Crystal; Symmetry; Case; Theory; Remark; Result
monoclinic HfO2; P21/c; Sn on Hf's site next to Y on Hf's site, charge +1, spin 1, about C1 symmetry, nucleus: O with 2 Hf at 2.11 to 2.20 Å and 1 Y at 2.25 Å, with the most spin; DD-PBE0 on HSE06 geometries; -; "isotropic ¹⁷O hyperfine coupling a -20.1 MHz; axial ¹⁷O hyperfine coupling b (A∥ = a + 2b) -57.5 MHz; quadrupole coupling eQVzz/h of ¹⁷O -13.8 MHz; net spin on the atom (in its Voronoi cell) 0.768 electrons"
ruthenium (0001) (clean starting surface, added oxygen coverage 5.3 nm⁻²); -; recoil ejection of Ru from the surface, kick along the outward normal to the Ru atom, which has 9 Ru-Ru and 2 Ru-O bonds to the surface and lies 1.21 Å below the highest atom, 0.76 nm² cell at 0 K, one trajectory after a recoil of 11.19 eV; r2SCAN molecular dynamics; -; "kinetic energy of the Ru along the normal (at 111.2 fs) 1.74 eV; kinetic energy of the Ru along the normal (at 144.2 fs) 0.94 eV; kinetic energy of the Ru along the normal (at 186.2 fs) 0.53 eV"
the reaction SiH2Br* → SiHBr* + H* on Sc/Si-terminated ScSi(010) (axes c < a < b); -; -; RPBE//rev-vdW-DF2; "not checked against measurements; a bond is so stretched that an adsorbate may be little more than its pieces"; reaction energy (each species adsorbed separately) 0.32 eV
bare MgO(100); -; ordered monolayer of the carboxylic acid C9H18O2 (R-COOH → RCOO* + H*, R = octyl, H* on a surface anion), 3.25 molecules per nm², 2 per cell; rev-vdW-DF2; "this kind of calculation missed its lab check; such tilts were far too large"; mean tilt of the tails from the surface normal 54.5 degrees
H elimination from Mo((CH₃)₃CN)2(N(CH₃)₂)2* to Mo((CH₃)₃CN)2(CH₃NCH₂)(N(CH₃)₂)* + H* on the Mo(110) slab precovered by 4.6 CN species per nm²; -; 1.75 nm² cell; rev-vdW-DF2; "this method puts whole depositions too far uphill; the surface itself rearranges; the layer rearranges into a higher form than its reference, and a lower one may exist"; reaction energy (each species adsorbed separately) -0.48 eV
amorphous SiO2 with 4.1 F per nm²; -; etch step (*O)3SiF + HF(g) + HF(g) → (*O)2SiF2 + *OH + HF(g) (HF breaking the Si-O back bond, with a second HF as the proton's relay), at the Si that starts bonded to F at 1.56, O at 1.61, O at 1.62 and O at 1.64 Å, whose 1.64 Å bond breaks, 1.45 nm² cell; r2SCAN+rVV10; "one edge is a state of the slab's back; one patch of a glass that a learned potential made; one site of one small amorphous model; the surface is metastable, as it has a lower form"; "highest occupied level of the slab (before the step, relative to vacuum) -8.85 eV; lowest unoccupied level of the slab (before the step, relative to vacuum) -2.36 eV; highest occupied level of the slab (after the step, with any gaseous product gone, relative to vacuum) -8.92 eV"
CHCHCCHCHCHC* dissociation into CCHCHCHC* and C₂H₂* on Rh(100); -; -; optB88-vdW//rev-vdW-DF2; not checked against measurements; reaction energy (each species adsorbed separately) -0.13 eV
β-silicon nitride; -; silicon-site aluminum paired with silicon-site boron, charge -1, spin 1/2, about Cs symmetry, nucleus: B with 4 N at 1.59 to 1.63 Å, part of the defect, 1.63 Å from the atom with the most spin; HSE06; in a test radical the isotropic part was over 25% off the all-electron value; "principal ¹¹B hyperfine value (smallest in size) -14.3 MHz; principal ¹¹B hyperfine value (middle in size) -20.2 MHz; principal ¹¹B hyperfine value (largest in size) -21.4 MHz; core-polarization part of the isotropic ¹¹B hyperfine coupling 2.01 MHz"
diamond cubic silicon; Fd3̄m; substitutional antimony impurity paired with a substitutional selenium impurity, charge 0, spin 1/2, about C3v symmetry, nucleus: Si with 4 Si at 2.36 Å, 3.67 Å from the atom with the most spin, mean of 6 alike; DD-PBE0 on HSE06 geometries; probably depends on the cell's size; net spin on the atom (in its Voronoi cell) 0.012 electrons
reaction Al(N(CH3)2)2(Cp)* → Al(N(CH3)2)(Cp)* + N(CH3)2* on Al/Cu-terminated θ-CuAl2(101); -; -; rev-vdW-DF2; this method missed its lab check; energy of the transition state relative to the gas-phase reactant -1.96 eV
wet-etch step in which HF in water breaks the Hf-O bond of the HfO₂ cluster model HfF₃-OHf(OH)₃; -; 3 further explicit waters, etchant at 1 mol/L, an alternative to the lowest path found, a path on which the metal first binds the new group; r2SCAN-D4/SMD//B3LYP-D4; "this method missed its lab check; the metal has fewer neighbors than in many solids, so may react far more easily than its film; the metal may hold too few waters; ωB97M-V's barriers on metals are below measured ones; forms with a further bridge, which can be much lower, were left out"; Gibbs energy barrier at 25 °C (largest rise from the reactants or any minimum reached first) 59.7 kJ/mol
gaseous methanol (MeOH); -; O atom (bonded to H and C), isolated molecule; all-electron r2SCAN ΔSCF on r2SCAN+rVV10 geometries; -; core-level O 1s binding-energy shift (relative to O bonded to 2 H in gaseous H2O) -0.79 eV
Mo atom inserted into amorphous Hf₂Si₂O₅N₂; -; mean over cells' lowest sites; PBEsol on r2SCAN geometries; "not checked against measurements; a learned potential made the glass"; "transition level above valence band (+5/+4) 0.33 eV; transition level above valence band (+4/+3) 0.62 eV; transition level above valence band (+3/+2) 1.36 eV"
2H-aluminum nitride; -; aluminum-site hafnium paired with a nitrogen vacancy, net spin 1 μB at charge +3 and 0 μB at charge +2; DD-r2SCAN; the pair isn't bound at some charges; "transition level above valence band (+3/+2) 1.04 eV; transition level below conduction band (+3/+2) 5.61 eV"
interstitial carbon close to the interface of Al₂O₃ with the (0001) face of 4H-SiC; -; 1.1 Å into the amorphous Al2O3 from interface 1, the Si face, (0001), of 4H-SiC against Al2O3, bonded to 1 Al + 2 O at charge +2, bonded to 3 Al + 1 O at charge -2; HSE06; one site in one model; "net spin moment (charge state 0) 0.00 μB; length of the C atom's shortest bond, to O (charge state 0) 1.250 Å; intrinsic atomic orbital (IAO) charge of the C atom (charge state 0) -0.12 e"
Ag/Ag(110), single adatom; -; -; PBEsol; the same calculation in r2SCAN+rVV10 missed its lab check on barriers; "hopping diffusion barrier in the easiest direction 0.319 eV; hopping diffusion barrier in the second easiest direction 1.091 eV; barrier for exchange with a surface atom 0.343 eV"
HfC; Fm-3m; Ag migration by the vacancy mechanism, on C's site, paired with a vacancy of C, rich limits set by the pure elements or spontaneous vacancies, ignoring other compounds; r2SCAN; "this method missed its lab check; diffusion in real samples may be far faster"; "activation energy of diffusion with equilibrium vacancies (Hf-rich) 3.77 eV; activation energy of diffusion with equilibrium vacancies (C-rich) 5.21 eV"
zb-ZnS:Mg with Mg on 4.17% of cation sites; -; stress-free, one quasi-random Zn46Mg2S48 cell; r2SCAN+rVV10; -; volume per cation site 38.94 Å³
aluminum arsenide (AlAs); F4̄3m; Mg_Al substitutional defect at a 30° Shockley partial with Al core, Burgers vector 1/6⟨112⟩, line along ⟨110⟩, glide plane (111), core structure: glide set, with its core atoms paired along the line, one defect per 16.1 Å of line; dielectric-dependent r2SCAN hybrid on r2SCAN geometries; "the same calculation in r2SCAN missed its lab check in Si; includes the potential of a charged line, which depends on the cell"; binding energy to the dislocation (positive if they attract, Fermi level at mid-gap, charge +1 at the core and -1 in the bulk) 0.64 eV
wurtzite gallium nitride; P6₃mc; gallium-site magnesium; DD-RSH-CAM; -; "distance from the Mg atom to its nearest neighbour, N (charge +1) 1.98 Å; displacement of the Mg atom from the lattice site (charge +1) 0.10 Å"
reaction [Ce(H₂O)₈]³⁺ + C₂H₆O₇P₂²⁻ ⇌ [Ce(C₂H₆O₇P₂)(H₂O)₆]⁺ + 2 H₂O in aqueous solution; -; ligand, in any protonation state: 1-hydroxyethane-1,1-diphosphonate; LC-ωPBE-D3(BJ)/SMD//B3LYP-D4 with no outer waters; "the same calculation in ωB97M-V/SMD missed its lab check; the method's mean absolute error on like measurements is 10.4 log units"; log10 of the binding constant at 25 °C 16.0
gas-phase TS for protolytic formation of InH₂(CH₃) from InH(CH₃)₂ and H₂ with release of CH₄; -; singlet path; ωB97X-D3(BJ); -; "H-C distance (forming bond) 1.52 Å; H-C Mayer bond order (forming bond) 0.34"
V_O–N complex near the interface of SiO₂ with Si(001), model 2; -; 0.8 Å into the Si from interface 1; TASK; "one site in one model; shallow levels aren't counted; includes a wider rearrangement of the stack; its depth differs with its charge"; "stable charge with the Fermi level at the VBM of Si 1 e; stable charge with the Fermi level at the CBM of Si -1 e"
the product complex of the gas-phase ligand exchange TiHF3 + AlH3 → TiH2F2 + AlH2F; -; singlet; ωB97X-D3(BJ); -; "entropy at 298 K and 1 bar relative to the separated reactants -144.2 J/(mol K); F-Al distance (additional bond between the two reactants) 1.82 Å; F-Al Mayer bond order (additional bond between the two reactants) 0.58; total Hirshfeld charge on the first reactant's atoms -0.07 e"